At the r2SCAN+rVV10 level, a (1 3 0)-oriented Hf3ZnN surface (No. 63) shows an electron work function of 3.99 eV.
According to r²SCAN, a (1 1 8)-oriented HfNi2Si3 surface (No. 139) (NM calculation) has an electron work function of 4.71 eV.
At the r²SCAN level, a (5 3 -1)-oriented NbW2Mo8 surface (No. 12) shows an electron work function of 4.00 eV.
At the r²SCAN level, a (1 1 0)-oriented NbSi surface (No. 62) shows an electron work function of 4.11 eV.
At the r²SCAN level, a (1 1 1)-oriented orthorhombic Fe3B surface shows an electron work function of 4.03 eV.
At the r2SCAN+rVV10 level, a (0 1 1)-oriented KBa4O5 surface (No. 71) shows an electron work function of 3.24 eV.
According to r²SCAN, a (0001)-oriented Co2Al2Si surface (No. 164) (NM calculation) has an electron work function of 4.41 eV.
According to r²SCAN, a (1 0 0)-oriented L10 TiAl surface has an electron work function of 4.40 eV.